First-principles data

Calculations on Ga substituting for As in Y6MnAs2 (P31m) (1 in 6) with HSE06 (remark: doubtful: it includes the strain energy of another functional's geometry) yield a substitution energy of 1.57 eV.
With revTPSS, we obtain for a (100)-oriented CaB<sub>2</sub>C<sub>2</sub> surface (I4/mcm) (t<sub>film</sub> = 5.3 Å) an ionization potential (IP) of 4.69 eV.
Calculations on a phosphorus atom occupying an arsenic lattice site (PAs) in Ca<sub>4</sub>AsS<sub>2</sub>Cl (I4/mmm) (sublattice concentration 1/4) with HSE06 yield a calculated widest gap in the density of states around E<sub>F</sub> of 2.274 eV and a calculated electronic gap between occupied and empty levels of 2.274 eV.
Calculations on a (100)-oriented Bi<sub>4</sub>Y<sub>5</sub>Se surface (I4/m) (t<sub>film</sub> = 4.8 Å) with HISS yield a work function of 3.57 eV.
Calculations on a (010)-oriented Zn<sub>3</sub>Hg<sub>2</sub>S<sub>5</sub> surface (Imm2) (t<sub>film</sub> = 9.9 Å) with PBEsol yield a surface energy σ of 0.30 J/m².
Calculations on a ruthenium atom occupying an iron lattice site (RuFe) in Co<sub>4</sub>Fe (P-3m1) (x_Ru = 16.7%) with r²SCAN (remark: doubtful: the k-mesh, or the interpolation on it, may be too coarse) yield a cell spin magnetic moment of 56.89 Bohr magnetons.
With BEEF-vdW, we obtain for Fe<sub>2</sub>La<sub>3</sub>Sb<sub>3</sub>O<sub>14</sub> (R-3m) an electronic density of states near the Fermi level (within about 0.4 eV) of 0.204 states/eV per atom, a spin polarisation near the Fermi level of -97.39 % and a largest single-site spin moment (m<sub>max</sub>) of 3.686 Bohr magnetons.
Calculations on a slab cut parallel to the (110) plane of Al<sub>3</sub>Ni<sub>2</sub>Mn (roughly 8 Å in thickness, outermost Al sites occupied by In) with HSEsol yield an electronic density of states near the Fermi level (within about 0.2 eV) of 0.299 states/eV per atom, a spin polarisation near the Fermi level of -13.61 % and a largest single-site spin moment (m<sub>max</sub>) of 3.710 Bohr magnetons.
With MACE-MPA-0 (machine-learned potential), we obtain for a neutral N vacancy in Cr2RhN (P-6m2) (36-atom cell, from the pure elements) a defect formation enthalpy ΔH<sub>f</sub> of 2.21 eV.
With r2SCAN+rVV10, we obtain for a selenium atom occupying a chlorine lattice site (SeCl) (next to 3 K, 1 Rb and 2 Tl) in TlK<sub>2</sub>RbCl<sub>4</sub> (P2/m) (sublattice concentration 1/16) a cell spin magnetic moment of 1 Bohr magnetons and a largest single-site spin moment (m<sub>max</sub>) of 0.568 Bohr magnetons.
With rev-vdW-DF2, we obtain for a (110) film of Y2CuGa (about 7 Å thick) a work function of 3.84 eV.
With HSE06, we obtain for a (10-10)-oriented In<sub>4</sub>Ag<sub>2</sub>PdLa surface (R-3m) (t<sub>film</sub> = 5.4 Å) an electronic density of states near the Fermi level (within about 0.2 eV) of 0.421 states/eV per atom.
With DD-r2SCANH, we obtain for a neutral Al-on-P antisite in Al4PAs3 (I-42m) (64-atom cell) (remark: doubtful) a calculated widest gap in the density of states around E<sub>F</sub> of 0.570 eV and a calculated electronic gap between occupied and empty levels of 0.570 eV.
Calculations on a niobium atom occupying a tin lattice site (NbSn) (site 1 of 2) in SnSi<sub>3</sub>C<sub>2</sub>Ge<sub>2</sub> (Pm) (sublattice concentration 1/4) with r²SCAN yield a cell length a of 6.255 Å, a lattice constant b of 3.590 Å, a c of 12.01 Å, an average bond length at the dopant site (3 nearest neighbors) of 2.128 Å and a per-atom volume change ΔV/V<sub>0</sub> of -0.692 %.
With LDA, we obtain for Al<sub>3</sub>InAsP<sub>3</sub> (Pmm2) a volume per atom of 21.7 Å3/atom.
With optB86b-vdW, we obtain for a neutral vacancy on the lanthanum sublattice (VLa) in GaAu<sub>4</sub>La<sub>2</sub>Si<sub>3</sub> (P-4m2) (calculated in a cell of 30 atoms) an electronic density of states near the Fermi level (within about 0.4 eV) of 0.420 states/eV per atom.